DFT results

AcPt [Pnma, #62]
functional: GGA-PBE
calculated density: 12.48 g/cm³
E_hull (compound itself excluded from the hull): 6 meV per atom
cohesive energy of the solid: 5.73 eV/atom
density of states at the Fermi energy: 0.54 per eV per atom

HfZrCu2P2 [P-3m1]
functional: r²SCAN
calculated density: 8.50 g/cm³
cohesive energy of the solid: 5.30 eV/atom
density of states at the Fermi energy: 0.21 per eV per atom

SrCu2Sb2 [P4/nmm]
functional: r²SCAN
calculated density: 6.79 g/cm³
E_hull (compound itself excluded from the hull): -2 meV per atom
cohesive energy of the solid: 3.44 eV/atom
density of states at the Fermi energy: 0.29 per eV per atom

BiCeF₄Th [P6₃mc, #186]
functional: r2SCAN+U
calculated density: 8.71 g/cm³
E_hull (compound itself excluded from the hull): 45 meV per atom

B₄ReTa₄W [P4/m, #83]
functional: GGA-PBE
calculated density: 15.51 g/cm³
cohesive energy of the solid: 8.06 eV/atom
density of states at the Fermi energy: 0.36 per eV per atom

As₃Cl₆Te₃Y₇ [Cm, #8]
functional: r2SCAN+rVV10
calculated density: 4.17 g/cm³
cohesive energy of the solid: 4.97 eV/atom

AuLa₂LiO₆ [P2₁/c, #14]
functional: GGA-PBE
calculated density: 7.40 g/cm³
E_hull (compound itself excluded from the hull): 38 meV per atom
cohesive energy of the solid: 5.26 eV/atom

CaFeLaO₄ [P4/nmm, #129]
functional: r2SCAN+U
calculated density: 5.41 g/cm³
E_hull (compound itself excluded from the hull): 60 meV per atom

Fe₃GeLa [P4/nmm, #129]
functional: r²SCAN
calculated density: 7.12 g/cm³
E_hull (compound itself excluded from the hull): 130 meV per atom
cohesive energy of the solid: 4.61 eV/atom
density of states at the Fermi energy: 0.89 per eV per atom

Fe₁₃Ge₃ [Pm3̄m, #221]
functional: r²SCAN
calculated density: 8.14 g/cm³
E_hull (compound itself excluded from the hull): 31 meV per atom
cohesive energy of the solid: 4.55 eV/atom
density of states at the Fermi energy: 0.65 per eV per atom

Tl3CdSbO5 [P-1]
functional: r2SCAN+rVV10
calculated density: 8.26 g/cm³
E_hull (compound itself excluded from the hull): 23 meV per atom
cohesive energy of the solid: 3.74 eV/atom

FeLiNiO₄ [P2/m, #10]
functional: r²SCAN
calculated density: 4.47 g/cm³
E_hull (compound itself excluded from the hull): 66 meV per atom
cohesive energy of the solid: 4.65 eV/atom

IrSbV₆ [Pm3̄, #200]
functional: r²SCAN
calculated density: 9.08 g/cm³
E_hull (compound itself excluded from the hull): 83 meV per atom
cohesive energy of the solid: 5.05 eV/atom
density of states at the Fermi energy: 1.03 per eV per atom

BaMg2F6 [P63/mcm]
functional: r²SCAN
calculated density: 3.72 g/cm³
E_hull (compound itself excluded from the hull): 21 meV per atom
cohesive energy of the solid: 5.13 eV/atom

AgBi₂Na₃O₆ [C2, #5]
functional: r²SCAN
calculated density: 6.90 g/cm³
cohesive energy of the solid: 3.58 eV/atom

NiO₉P₃ [P1, #1]
functional: r²SCAN
calculated density: 2.53 g/cm³
cohesive energy of the solid: 5.11 eV/atom

Ca₂CoRu₃Si₄ [P4̄m2, #115]
functional: r²SCAN
calculated density: 5.61 g/cm³
E_hull (compound itself excluded from the hull): 19 meV per atom
cohesive energy of the solid: 5.35 eV/atom
density of states at the Fermi energy: 0.51 per eV per atom

HfU₂ [P6₃/mmc, #194], no spin
functional: r²SCAN
calculated density: 17.42 g/cm³
cohesive energy of the solid: 5.75 eV/atom
density of states at the Fermi energy: 2.146 per eV per atom

FeS₄V₂ [C2/m, #12]
functional: r²SCAN
calculated density: 4.08 g/cm³
cohesive energy of the solid: 4.71 eV/atom
density of states at the Fermi energy: 0.18 per eV per atom

YVO₄ (yttrium vanadate) [I4₁/amd, #141]
functional: r²SCAN
calculated density: 4.24 g/cm³
E_hull (compound itself excluded from the hull): -205 meV per atom
cohesive energy of the solid: 6.65 eV/atom
experimental value: density 4.23 g/cm³ (zircon, single crystal)

Br₂CdCl₂Cs₂ [I4/mmm, #139]
functional: r2SCAN+rVV10
calculated density: 4.15 g/cm³
E_hull (compound itself excluded from the hull): -16 meV per atom
cohesive energy of the solid: 3.06 eV/atom

B₂F₁₂Mn₃ [C2, #5]
functional: r2SCAN+U
calculated density: 3.23 g/cm³
E_hull (compound itself excluded from the hull): 16 meV per atom

Cl₄N₂Re [I4/m, #87]
functional: r2SCAN+rVV10
calculated density: 4.01 g/cm³
E_hull (compound itself excluded from the hull): 78 meV per atom
cohesive energy of the solid: 3.84 eV/atom
density of states at the Fermi energy: 0.35 per eV per atom

BaO₄Rb₂ [Ibam, #72]
functional: r²SCAN
calculated density: 4.44 g/cm³
E_hull (compound itself excluded from the hull): 18 meV per atom
cohesive energy of the solid: 3.65 eV/atom